Simulation summary

We ran HSE06 on r2SCAN geometries on a Zn atom (bonded to 4 O and 1 H; to 4 O without the defect; 1.69 Å from the defect) at interstitial H (charge -1; as H on metal; nearest metals Zn at 1.6 Å, Zn at 1.7 Å, Ga at 2.7 Å, In at 2.9 Å and In at 3.3 Å) in a-InGaZnO₄ model prepared by cooling at 3 K/ps (remark: such values missed their lab check; a learned potential made the glass; usually not the lowest form at this charge) and found that its electric quadrupole interaction constant C_Q(⁶⁷Zn) is 20.1 MHz.
We ran r2SCAN meta-GGA on a Zn atom (bonded to 4 O at 1.95 to 2.03 Å) in amorphous mixed oxide of indium, gallium and zinc in the atomic proportions 1:1:2 (defect-free quenched configuration #4) (remark: such values missed their lab check; a learned potential made the glass) and found that its electric quadrupole interaction constant C_Q(⁶⁷Zn) is 12.5 MHz and its quadrupole asymmetry parameter η is 0.68.
When a Zn atom (bonded to 4 O; 3.37 Å from the defect) at an O vacancy holding one H (charge -1; as H on metal; the missing O was bonded to 1 In and 3 Zn; nearest metals Zn at 1.8 Å, Zn at 2.1 Å, In at 2.2 Å, Zn at 2.4 Å and Zn at 3.3 Å) in amorphous InZnO_x (In/Zn = 1/1) is calculated with r2SCAN meta-GGA (remark: such values missed their lab check; a learned potential made the glass; it may ionize in a larger cell; metals trap two of the electrons, and in HSE06 such forms are almost never as stable as charge +1), the electric quadrupole interaction constant C_Q(⁶⁷Zn) is -11.1 MHz and the quadrupole asymmetry parameter η is 0.57.
We ran HSE06 on r2SCAN geometries on a Zn atom (bonded to 4 O; to 5 O without the defect; 3.89 Å from the defect) at an O vacancy holding two H (charge +2; as one H on metal and a hydroxyl; the missing O was bonded to 2 In and 1 Zn; nearest metals In at 2.0 Å, In at 2.1 Å, Zn at 2.3 Å, In at 3.2 Å and Zn at 3.3 Å) in amorphous mixed oxide of indium, gallium and zinc in the atomic proportions 5:1:3 (remark: such values missed their lab check; a learned potential made the glass; the sign means little, as η is near 1) and found that its electric quadrupole interaction constant C_Q(⁶⁷Zn) is 20.3 MHz.
When a Zn atom (bonded to 4 O; 2.54 Å from the defect) at interstitial H (charge -1; as a hydroxyl; nearest metals Zn at 2.4 Å, Zn at 2.5 Å, Zn at 2.6 Å, Ga at 2.6 Å and Zn at 3.0 Å) in amorphous In-Ga-Zn oxide (In:Ga:Zn = 1:3:6) is calculated with HSE06 on r2SCAN geometries (remark: such values missed their lab check; a learned potential made the glass; metals trap two of the electrons, and in HSE06 such forms are almost never as stable as charge +1; includes a lasting rearrangement of the glass), the electric quadrupole interaction constant C_Q(⁶⁷Zn) is -23.7 MHz.
When a Zn atom (bonded to 4 O; 3.82 Å from the defect) at an O vacancy (charge +2; the missing O was bonded to 1 In and 3 Zn; nearest metals In at 2.1 Å, Zn at 2.3 Å, Zn at 2.7 Å, Zn at 3.1 Å and Zn at 3.2 Å) in amorphous In-Zn oxide (In:Zn = 1:3) is calculated with HSE06 on r2SCAN geometries (remark: such values missed their lab check; a learned potential made the glass), the electric quadrupole interaction constant C_Q(⁶⁷Zn) is 16.7 MHz.
When a Zn atom (bonded to 4 O; to 5 O without the defect; 2.45 Å from the defect) at an O vacancy holding one H (charge -1; as H on metal; the missing O was bonded to 1 In and 3 Zn; nearest metals Ga at 1.5 Å, In at 1.8 Å, Zn at 2.5 Å, Zn at 2.6 Å and Zn at 3.3 Å) in amorphous mixed oxide of indium, gallium and zinc in the atomic proportions 1:1:4 is calculated with r2SCAN meta-GGA (remark: such values missed their lab check; a learned potential made the glass; metals trap two of the electrons, and in HSE06 such forms are almost never as stable as charge +1), the electric quadrupole interaction constant C_Q(⁶⁷Zn) is 29.1 MHz and the quadrupole asymmetry parameter η is 0.07.
We ran r2SCAN with semicore states on a Zn atom (bonded to 4 O at 1.95 to 2.06 Å) in amorphous In-Ga-Zn oxide (In:Ga:Zn = 2:1:1) (defect-free, quenched sample 3) (remark: such values missed their lab check; a learned potential made the glass) and found that its electric quadrupole interaction constant C_Q(⁶⁷Zn) is -21.0 MHz.
We ran r2SCAN with semicore states on a Zn atom (bonded to 4 O at 1.98 to 2.06 Å) in amorphous mixed oxide of indium, gallium and zinc in the atomic proportions 2:1:3 (defect-free quenched configuration #1) (remark: such values missed their lab check; a learned potential made the glass) and found that its electric quadrupole interaction constant C_Q(⁶⁷Zn) is 15.1 MHz.
We ran r2SCAN meta-GGA on a Zn atom (bonded to 4 O; 3.55 Å from the defect) at an O vacancy (charge 0; the missing O was bonded to 1 In and 4 Zn; nearest metals Zn at 1.7 Å, Zn at 1.7 Å, In at 2.3 Å, Zn at 2.3 Å and Zn at 2.4 Å) in amorphous In-Zn oxide (In:Zn = 1:5) (remark: such values missed their lab check; a learned potential made the glass; it may ionize in a larger cell) and found that its electric quadrupole interaction constant C_Q(⁶⁷Zn) is -11.0 MHz and its quadrupole asymmetry parameter η is 0.82.
We ran r2SCAN meta-GGA on a Zn atom (bonded to 4 O; 2.35 Å from the defect) at interstitial H (charge +1; as a hydroxyl; nearest metals Zn at 2.2 Å, Zn at 2.4 Å, Ga at 2.4 Å, Zn at 2.5 Å and Zn at 2.5 Å) in amorphous In-Ga-Zn oxide (In:Ga:Zn = 1:3:2) (remark: such values missed their lab check; a learned potential made the glass) and found that its electric quadrupole interaction constant C_Q(⁶⁷Zn) is -6.7 MHz and its quadrupole asymmetry parameter η is 0.76.
When a Zn atom (bonded to 5 O; 2.73 Å from the defect) at interstitial H (charge -1; as H on metal; nearest metals In at 1.9 Å, In at 1.9 Å, In at 2.4 Å, Zn at 2.7 Å and In at 3.0 Å) in amorphous mixed oxide of indium, gallium and zinc in the atomic proportions 10:1:1 is calculated with HSE06 on r2SCAN geometries (remark: such values missed their lab check; a learned potential made the glass; usually not the lowest form at this charge), the electric quadrupole interaction constant C_Q(⁶⁷Zn) is -17.4 MHz.